Compound & System & Functional & Hirshfeld spin density on the terminal H of the central Cr atom & Hirshfeld spin population on the isopropoxide ligand \\
\hline
gaseous CrO2H(OiPr)⁻ & doublet, anion of: hydrido(isopropoxo)dioxochromium & ωB97X-D3(BJ) & -0.01 & 0.08 \\